compound & space group & theory & excess enthalpy over a mechanical mixture of P312 KMgSbCl$_6$ and P312 KMgSbBr$_6$ [meV/atom] \\
\hline
KMgSbBr4Cl2 & C2 & SCAN & -0.605 \\